Calculated properties

At the PET-OMAD-S (machine-learned potential) level, Ca2ScAg3 (No. 123) shows an elastic constant C44 of 27.91 GPa and a Poisson's ratio (Hill average) of 0.298.
At the DFT (r2SCAN) level, LaZnAsN (No. 160) shows a density of states within about 0.2 eV of the Fermi level of 0.811 states/eV per atom and a mean Fermi velocity of 2.660 10⁵ m/s.
At the optPBE-vdW level, a neutral Ba vacancy defect in BaYCo2O5 (No. 123) (36-site supercell) shows a density of states within about 0.4 eV of the Fermi level of 0.679 states/eV per atom, a spin polarisation near the Fermi level of -40.06 %, a net spin moment of the cell of 9.559 μB and a largest spin moment on one atom of 1.027 μB.
At the DFT (r2SCAN) level, the (1 1 0) Ir4Rh4Ni surface (No. 139) (d_slab = 11.3 Å) shows a theoretical band gap of 0.00 eV.
According to DFT (r2SCAN), the (11-20) Ti4SbN2S surface (No. 187) (d_slab = 7.9 Å) has a mean distance to the nearest neighbour of 2.180 Å, a distance between the film's outermost nuclei of 7.416 Å and a shortest distance between two atoms of 1.963 Å.
At the DFT (r2SCAN) level, substitutional Al on the Cu site in chalcopyrite CuGaS2 (1/10 substitution) shows a lattice constant a of 5.353 Å, a lattice constant c of 10.67 Å, a mean distance from the doped site to its 4 nearest neighbours of 2.283 Å and a change in volume per atom of 2.828 %.
At the DFT (r2SCAN) level, ordered Cd0.5Zn0.5Te (No. 5) shows a lattice constant a of 6.323 Å, a lattice constant b of 19.07 Å, a lattice constant c of 6.324 Å and a β of the conventional cell of 90.03 °.
At the HSE03 level, substitutional Mn on the Ni site (site 4 of 4) in MoNi9Al2 (No. 123) (11.1% Mn-doped) shows a density of states within about 0.4 eV of the Fermi level of 0.368 states/eV per atom, a spin polarisation near the Fermi level of -24.74 %, a net spin moment of the cell of 2.345 μB and a largest spin moment on one atom of 3.533 μB.
At the DD-PBE0 level, substitutional As on the O site (next to 1 Fe) in K2NaFeO3 (No. 67) (1/12 substitution) shows a theoretical widest gap near the Fermi level of 1.869 eV, a theoretical gap between filled and empty levels of 1.869 eV, a net spin moment of the cell of 1 μB and a largest spin moment on one atom of 3.849 μB.
According to DFT (PBEsol), NaAg4Cl5 (No. 139) has a hole mass (harmonic mean over directions) of 0.737 m_e, a shear modulus (Hill average) of 9.42 GPa, a Young's modulus (Hill average) of 26.56 GPa, an elastic constant C11 of 60.00 GPa and an elastic constant C12 of 47.31 GPa.
According to DFT (PBEsol), substitutional Pt on the Rh site (12-fold site) in YRh3P (No. 107) (1/15 substitution) has a density of states within about 0.4 eV of the Fermi level of 0.569 states/eV per atom.
According to DFT (r2SCAN), HfSc5Au8 (No. 65) has a volume of 19.4 Å³ per atom.